First-principles data

At the HSE level, neutral As on the Al site (next to 4 As) in orthorhombic ordered In0.5Al0.5P0.5As0.5 (Pmm2) (32-atom host supercell, chemical potentials taken from the elemental phases) (remark: doubtful: it includes the strain energy of another functional's geometry) shows a formation energy of 2.8 eV.
According to GGA-PBEsol, a neutral C interstitial in FeIr2 (C2/c) (48-atom cell, Fe-rich) has a formation energy of 1.6 eV.
At the LDA level, K3NaH4 (Pm-3m) shows a bulk modulus of 19 GPa.
At the LDA+U level, a (110)-oriented monoclinic K2PuCl6 surface (C2/m) (11.7 Å thick film) (remark: doubtful: the cells may differ in a second way, such as a distortion that only some of them made, so their differences needn't come from the stated change) shows an ionization energy of 7.7 eV.
At the LDA level, a 2D slab of monoclinic V2MoSe6 (C2/m) (layer number N = 1) shows a work function of 5.5 eV.
At the GGA-PBEsol level, a (10-10)-oriented rhombohedral Pb3CdS2Se2 surface (R-3m) (3.6 Å thick film) shows an ionization energy of 4.3 eV.
At the r²SCAN+SOC level, a (110)-oriented tetragonal Au8Ag surface (I4/mmm) (18.3 Å thick film) (remark: doubtful: it includes the strain energy of another functional's geometry) shows a surface energy of 1.1 J/m2.
According to LDA, a 2D slab of monoclinic ZrS2Br2 (C2/m) (layer number N = 1) has a calculated smallest direct gap of 1.506 eV.
According to LDA, a substitutional Zr impurity at the In site in tetragonal indium bismuthide (P4/nmm) (1 of 16 replaced) (remark: doubtful: it includes the strain energy of another functional's geometry) has a substitution energy of 0.2 eV.
According to LDA, a neutral Ge vacancy defect in tetragonal CaAu2GaGe (P4/nmm) (30-atom simulation cell) has a density of states within about 0.4 eV of the Fermi level of 0.423 states/eV per atom.
According to N12, a substitutional Cd impurity at the Ag site in monoclinic Ag2SnSSe2 (Cm) (1 of 12 replaced) (remark: doubtful: it includes the strain energy of another functional's geometry) has a substitution energy of -0.4 eV.
According to r²SCAN, a neutral Ni vacancy defect (site 1 of 3) in tetragonal Y2Ni4GeAs3 (P-4m2) (30-atom host supercell, chemical potentials taken from the elemental phases) has a formation energy of 0.5 eV.
At the DD-RSH-CAM level, Fr2VOF5 (I4mm) shows a calculated widest gap near the Fermi level of 8.447 eV and a calculated gap between filled and empty levels of 8.447 eV.
At the GGA-PBEsol level, triclinic SrCaAg (P-1) shows a volume of 34 Å³/atom.
According to GGA-PBEsol, a neutral Ni-on-Cu antisite (next to 4 Al, 6 Cu and 2 Ni) in NiCu5Al2 (P4/mmm) (32-atom cell, from the pure elements) has a formation energy of -0.3 eV.
At the GGA-PBEsol level, a (001)-oriented orthorhombic HfRhAl surface (Pnma) (11.2 Å thick film) shows a density of states within about 0.2 eV of the Fermi level of 0.585 states/eV per atom.
According to GGA-PBEsol, a (110)-oriented tetragonal Y4Au3Zn surface (P4/mmm) (5.0 Å thick film) has a density of states within about 0.2 eV of the Fermi level of 1.062 states/eV per atom.
At the r²SCAN level, a (110) slab of YZr2Ga (with a thickness of about 8 Å, orientation given in the ordered crystal's own axes) shows a density of states within about 0.2 eV of the Fermi level of 1.020 states/eV per atom.
At the GGA-PBEsol level, a substitutional Al impurity at the B site in trigonal HfV2B6 (P-31m) (1 of 18 replaced) shows a density of states within about 0.4 eV of the Fermi level of 0.413 states/eV per atom.
According to TASK, a substitutional Pb impurity at the Ga site (4-fold site) in orthorhombic Sr2Ni4Ga3Sn (C222) (1 of 9 replaced) has a density of states within about 0.4 eV of the Fermi level of 0.508 states/eV per atom.
According to r²SCAN, tetragonal ordered Cs0.5Li0.5I (P4/nmm) has a calculated band gap of 4.3 eV.
According to HSE, hexagonal Hf4ZnAlN2 (P-6m2) has a density of states within about 0.4 eV of the Fermi level of 0.244 states/eV per atom.
According to GGA-PBEsol, a (11-20)-oriented rhombohedral Mn2AuN surface (R-3m) (8.6 Å thick film) has a surface energy of 1.9 J/m2.
According to GGA-PBEsol, a neutral Cu-on-Al antisite in Y3Cu2Al (P4/mmm) (24-atom cell, from the pure elements) has a formation energy of 0.7 eV.
According to r²SCAN+SOC, a substitutional Cu impurity at the Ag site (next to 10 Ag and 2 Sn) in tetragonal Ag8Sn (I4/mmm) (1 of 24 replaced) has a density of states within about 0.4 eV of the Fermi level of 0.264 states/eV per atom.
According to r²SCAN+SOC, a (100)-oriented tetragonal Ta2WTiC4 surface (I-4m2) (11.0 Å thick film) has a density of states within about 0.2 eV of the Fermi level of 0.336 states/eV per atom.
At the HSE06+D3(BJ) level, Ga8Te3SeS4 (P1) shows a calculated widest gap near the Fermi level of 1.708 eV and a calculated gap between filled and empty levels of 1.708 eV.
At the GGA-PBEsol level, Co substituting for Ni (site 1 of 3) in Ni7Ge (P-6m2) (2.38% Co) shows a density of states within about 0.4 eV of the Fermi level of 1.361 states/eV per atom, a spin polarisation near the Fermi level of -39.17 %, a net spin moment of the cell of 16.63 μB and a largest spin moment on one atom of 1.833 μB.
At the HSE level, orthorhombic Y3Si (Pnma) shows a calculated band gap of 0.0 eV.
At the LDA level, a (11-20)-oriented rhombohedral Ir3RhCo4 surface (R3m) (6.6 Å thick film) shows a work function of 4.5 eV.
At the GAM level, a (100)-oriented monoclinic Au2Ag3Zn6 surface (C2/m) (6.2 Å thick film) (remark: doubtful: it includes the strain energy of another functional's geometry) shows a surface energy of 0.6 J/m2.
At the MACE-MPA-0+D3(BJ) (machine-learned potential) level, triclinic LuSb5TeO12 (P1) shows a formation energy of -1.8 eV/atom.